Computed values

HSE06 run on rhombohedral Cd₂HfTiO₆ [R3, #146], +1.5% [0001] uniaxial strain finished: mean transverse normal strain = -0.317 %
PBEsol run on tetragonal Zr₂TaMn₃ [P4/mmm, #123], +1.6% [001] uniaxial strain finished: mean transverse normal strain = -0.389 %
PBEsol run on Co5Ni2Si2Ge2 [P3m1], +1% uniaxial strain along [11-20] finished: mean transverse normal strain = -0.347 %
r2SCAN run on Sc4In2GaN7 [I4mm], +2.4% uniaxial strain along [001] finished: mean transverse normal strain = -0.630 %